According to MS2, cubic arsenic monosulfide in #225 has an electronic density of states near the Fermi level (within about 0.2 eV) of 0.646 states/eV per atom.

At the PBEsol level, orthorhombic SnGe3O8 in #71 (+1.6% uniaxial strain along [010], other dimensions held) shows a computed energy band gap of 1.01 eV.